DFT results

Calculations on KSrNpO4 [I4mm] with r2SCAN meta-GGA yield a hole effective mass in the ab plane of 1.8 mₑ.

Calculations on CaPb2TeO6 [P21/c] with r2SCAN meta-GGA yield a principal component of the electric field gradient at the calcium site of -1.88 ×10²¹ V/m², a quadrupole asymmetry parameter for calcium of 0.34, a magnitude of CQ(Ca) of 1.85 MHz, a highest-frequency Ca NQR line of 0.393 MHz, a principal component of the electric field gradient at the lead site of -12.3 ×10²¹ V/m² and a quadrupole asymmetry parameter for lead of 0.62.

Calculations on triclinic Ca2MgAl2Si3O12 [P1] with r2SCAN meta-GGA yield a hydrostatic pressure coefficient of the energy gap of 57.2 meV/GPa, a calculated change in band gap per unit volumetric strain of -7.52 eV, a calculated volume deformation potential of the minimum direct band gap of -7.67 eV and a bulk modulus of 131 GPa.

Calculations on monoclinic KCr2ThO8 [C2] with r2SCAN+U yield a magnitude of the Cr spin magnetic moment with spin-orbit coupling of 0.42 Bohr magnetons and a net spin moment with SOC of 1.00 μB per formula unit.

With HSE06 hybrid DFT, we obtain for MgMn4O8 [Imm2] a calculated band-gap energy of 2.1 eV.

Calculations on monoclinic KTl2PuCl6 [P21/c] with r2SCAN+U yield an absolute difference between majority- and minority-spin VBM energies of 1.20 eV and an opposite-spin conduction band edge above the CBM of 1.51 eV.

With r2SCAN meta-GGA, we obtain for orthorhombic Rh6AuZn5 [Immm] an optical reflectivity R at 450 nm of 55 %, an optical reflectivity R at 550 nm of 55 %, an optical reflectivity R at 633 nm of 56 % and an optical reflectivity R at 650 nm of 56 %.

With r2SCAN with spin–orbit coupling, we obtain for orthorhombic Cs2KAlP2 [Ibam] a spin splitting ΔEVB of 0.00 meV, a valence-band spin-splitting coefficient α of 0.00 eV Å, a conduction-band spin splitting Δc of 0.00 meV and a SOC-induced spin-splitting parameter α (conduction band) of 0.00 eV Å.

Calculations on CaMgPtGa [C2/m] with r2SCAN meta-GGA yield an elastic tensor component C44 of 49.2 GPa, an elastic tensor component C55 of 23.8 GPa, an elastic tensor component C66 of 29.1 GPa, an elastic tensor component C15 of -5.7 GPa, an elastic tensor component C25 of 6.8 GPa and an elastic tensor component C35 of -3.3 GPa.

With r2SCAN meta-GGA, we obtain for tetragonal Hf4PtAl [I422] an imaginary part of the interband dielectric function at 0.5 eV of 84, an imaginary part of the interband dielectric function at 0.75 eV of 82, an imaginary part of the interband dielectric function at 1 eV of 60, an imaginary part of the interband dielectric function at 1.25 eV of 37, an imaginary part of the interband dielectric function at 1.5 eV of 29 and an imaginary part of the interband dielectric function at 2 eV of 17.

With r2SCAN meta-GGA, we obtain for CoGe13Si17P [Pm] a V/N of 21 Å^3/atom.

Calculations on the 193Ir Mössbauer spectrum of hexagonal Y3Mg3Ir2Pd [P-62m] with r2SCAN meta-GGA yield a δ(Ir) relative to metallic Ir of 2.16 mm/s.